Computed values

crystal & functional & remark & result \\
\hline
pseudomorphic Ni film on Ti(0001) & RPBE & the same calculation in r2SCAN+rVV10 missed its lab check on wetting; the slab's magnetism may be an artefact & incremental formation energy per atom of layer 1 vs. unstrained bulk metal (negative values indicate wetting) -0.41 eV; incremental formation energy per atom of layer 2 vs. unstrained bulk metal 0.75 eV; incremental formation energy per atom of layer 3 vs. unstrained bulk metal 0.35 eV; energy per unit area to cover the bare substrate with one monolayer taken from the bulk metal -0.86 J/m²; mean adatom binding energy in the first ML, gas-phase atom reference (positive = bound) 4.54 eV; energy of the substrate-capped first monolayer relative to the uncapped overlayer, per film atom 0.29 eV \\
pseudomorphic Ti film on Ir(111) & r2SCAN+rVV10 & this method missed its lab check on wetting & incremental formation energy per atom of layer 1 vs. unstrained bulk metal (negative values indicate wetting) -0.64 eV; incremental formation energy per atom of layer 2 vs. unstrained bulk metal 0.05 eV; incremental formation energy per atom of layer 3 vs. unstrained bulk metal 0.21 eV; energy per unit area to cover the bare substrate with one monolayer taken from the bulk metal -1.60 J/m²; mean adatom binding energy in the first ML, gas-phase atom reference (positive = bound) 5.51 eV; energy of the substrate-capped first monolayer relative to the uncapped overlayer, per film atom -1.03 eV \\
pseudomorphic Ti film on Mg(0001) & RPBE & the same calculation in r2SCAN+rVV10 missed its lab check on wetting & incremental formation energy per atom of layer 1 vs. unstrained bulk metal (negative values indicate wetting) 1.08 eV; incremental formation energy per atom of layer 2 vs. unstrained bulk metal -0.19 eV; energy per unit area to cover the bare substrate with one monolayer taken from the bulk metal 1.92 J/m²; mean adatom binding energy in the first ML, gas-phase atom reference (positive = bound) 3.73 eV; energy of the substrate-capped first monolayer relative to the uncapped overlayer, per film atom -0.49 eV \\
ruthenium film strained to the in-plane lattice constant of fcc Co(110) & rev-vdW-DF2 & the same calculation in r2SCAN+rVV10 missed its lab check on wetting & incremental formation energy per atom of layer 1 vs. unstrained bulk metal (negative values indicate wetting) 0.58 eV; incremental formation energy per atom of layer 2 vs. unstrained bulk metal 0.51 eV; incremental formation energy per atom of layer 3 vs. unstrained bulk metal 0.60 eV; energy per unit area to cover the bare substrate with one monolayer taken from the bulk metal 1.07 J/m²; mean adatom binding energy in the first ML, gas-phase atom reference (positive = bound) 6.58 eV; energy of the substrate-capped first monolayer relative to the uncapped overlayer, per film atom -0.01 eV \\
pseudomorphic Ir film on Co(0001) & r2SCAN+rVV10 & this method missed its lab check on wetting & incremental formation energy per atom of layer 1 vs. unstrained bulk metal (negative values indicate wetting) 0.43 eV; incremental formation energy per atom of layer 2 vs. unstrained bulk metal 1.10 eV; incremental formation energy per atom of layer 3 vs. unstrained bulk metal 0.88 eV; energy per unit area to cover the bare substrate with one monolayer taken from the bulk metal 1.32 J/m²; mean adatom binding energy in the first ML, gas-phase atom reference (positive = bound) 7.14 eV; energy of the substrate-capped first monolayer relative to the uncapped overlayer, per film atom 0.43 eV \\
pseudomorphic Co film on Rh(100) & r2SCAN+rVV10 & this method missed its lab check on wetting; the reference is hcp Co, though this method puts fcc lower & incremental formation energy per atom of layer 1 vs. unstrained bulk metal (negative values indicate wetting) -0.09 eV; incremental formation energy per atom of layer 2 vs. unstrained bulk metal 0.09 eV; incremental formation energy per atom of layer 3 vs. unstrained bulk metal -0.02 eV; energy per unit area to cover the bare substrate with one monolayer taken from the bulk metal -0.20 J/m² \\
pseudomorphic Pd on clean cubic TaN(100) & GGA-PBEsol & the same calculation in r2SCAN+rVV10 missed its lab check on wetting; depends on the slab's thickness, as the crystal is unstable; includes a change of the substrate itself; a soft, vacancy-free slab, unlike the real crystal; the slab's layers can slide, which moves energies by 0.2 eV & incremental formation energy per atom of layer 1 vs. unstrained bulk metal (negative values indicate wetting) 0.33 eV; energy per unit area to cover the bare substrate with one monolayer taken from the bulk metal 0.55 J/m²; mean adatom binding energy in the first ML, gas-phase atom reference (positive = bound) 4.11 eV \\
pseudomorphic Pb on bare TaC(100) & RPBE & the same calculation in r2SCAN+rVV10 missed its lab check on wetting & incremental formation energy per atom of layer 1 vs. unstrained bulk metal (negative values indicate wetting) 0.16 eV; energy per unit area to cover the bare substrate with one monolayer taken from the bulk metal 0.26 J/m²; mean adatom binding energy in the first ML, gas-phase atom reference (positive = bound) 2.34 eV \\
pseudomorphic Ag on monolayer WSe2 & r2SCAN+rVV10 & this method missed its lab check on wetting & incremental formation energy per atom of layer 1 vs. unstrained bulk metal (negative values indicate wetting) 1.18 eV; incremental formation energy per atom of layer 2 vs. unstrained bulk metal 0.23 eV; incremental formation energy per atom of layer 3 vs. unstrained bulk metal 0.07 eV; energy per unit area to cover the bare substrate with one monolayer taken from the bulk metal 2.01 J/m²; mean adatom binding energy in the first ML, gas-phase atom reference (positive = bound) 1.99 eV \\
pseudomorphic Ni film on Co(0001) & GGA-PBEsol & the same calculation in r2SCAN+rVV10 missed its lab check on wetting & incremental formation energy per atom of layer 1 vs. unstrained bulk metal (negative values indicate wetting) -0.12 eV; incremental formation energy per atom of layer 2 vs. unstrained bulk metal 0.02 eV; incremental formation energy per atom of layer 3 vs. unstrained bulk metal 0.01 eV; energy per unit area to cover the bare substrate with one monolayer taken from the bulk metal -0.36 J/m²; mean adatom binding energy in the first ML, gas-phase atom reference (positive = bound) 5.58 eV; energy of the substrate-capped first monolayer relative to the uncapped overlayer, per film atom 0.16 eV \\
pseudomorphic V on clean ZrN(100) & r2SCAN+rVV10 & this method missed its lab check on wetting & incremental formation energy per atom of layer 1 vs. unstrained bulk metal (negative values indicate wetting) 0.96 eV; incremental formation energy per atom of layer 2 vs. unstrained bulk metal -0.38 eV; incremental formation energy per atom of layer 3 vs. unstrained bulk metal 0.01 eV; energy per unit area to cover the bare substrate with one monolayer taken from the bulk metal 1.47 J/m²; mean adatom binding energy in the first ML, gas-phase atom reference (positive = bound) 3.95 eV \\
pseudomorphic Nb film on Ag(100) & RPBE & the same calculation in r2SCAN+rVV10 missed its lab check on wetting & incremental formation energy per atom of layer 1 vs. unstrained bulk metal (negative values indicate wetting) 1.55 eV; energy per unit area to cover the bare substrate with one monolayer taken from the bulk metal 2.80 J/m²; mean adatom binding energy in the first ML, gas-phase atom reference (positive = bound) 4.84 eV; energy of the substrate-capped first monolayer relative to the uncapped overlayer, per film atom -0.81 eV \\
pseudomorphic Ag on Pd(111) & GGA-PBEsol & the same calculation in r2SCAN+rVV10 missed its lab check on wetting & incremental formation energy per atom of layer 1 vs. unstrained bulk metal (negative values indicate wetting) -0.29 eV; incremental formation energy per atom of layer 2 vs. unstrained bulk metal 0.02 eV; incremental formation energy per atom of layer 3 vs. unstrained bulk metal 0.07 eV; energy per unit area to cover the bare substrate with one monolayer taken from the bulk metal -0.72 J/m²; mean adatom binding energy in the first ML, gas-phase atom reference (positive = bound) 3.38 eV; energy of the substrate-capped first monolayer relative to the uncapped overlayer, per film atom 0.15 eV \\
pseudomorphic Pd on Hf(0001) & r2SCAN+rVV10 & this method missed its lab check on wetting; the slab's magnetism may be an artefact; this method wrongly makes the bulk metal magnetic & incremental formation energy per atom of layer 1 vs. unstrained bulk metal (negative values indicate wetting) -1.18 eV; incremental formation energy per atom of layer 2 vs. unstrained bulk metal 0.72 eV; incremental formation energy per atom of layer 3 vs. unstrained bulk metal 0.32 eV; energy per unit area to cover the bare substrate with one monolayer taken from the bulk metal -2.15 J/m² \\
pseudomorphic Ir on Pd(110) & RPBE & the same calculation in r2SCAN+rVV10 missed its lab check on wetting; the program warned about an electronic state; the slab's magnetism may be an artefact & incremental formation energy per atom of layer 1 vs. unstrained bulk metal (negative values indicate wetting) 1.11 eV; incremental formation energy per atom of layer 3 vs. unstrained bulk metal 0.27 eV; energy per unit area to cover the bare substrate with one monolayer taken from the bulk metal 1.59 J/m²; mean adatom binding energy in the first ML, gas-phase atom reference (positive = bound) 5.41 eV; energy of the substrate-capped first monolayer relative to the uncapped overlayer, per film atom -0.59 eV \\
pseudomorphic V film on Pd(111) & rev-vdW-DF2 & the same calculation in r2SCAN+rVV10 missed its lab check on wetting & incremental formation energy per atom of layer 1 vs. unstrained bulk metal (negative values indicate wetting) 0.33 eV; incremental formation energy per atom of layer 2 vs. unstrained bulk metal -0.22 eV; incremental formation energy per atom of layer 3 vs. unstrained bulk metal 0.08 eV; energy per unit area to cover the bare substrate with one monolayer taken from the bulk metal 0.80 J/m²; energy of the substrate-capped first monolayer relative to the uncapped overlayer, per film atom -1.16 eV \\